First-principles data

Calculations on the (0001) surface of rhombohedral indium oxide (9.8 Å film) with DFT-r2SCAN yield an ionisation energy of 6.54 eV. When In2O3 (Ia-3) is measured, the ionisation energy is 8.15 eV. Calculations on Ge4S2TeSe in Pm with DFT (LDA) yield an E_f of -0.22 eV/atom.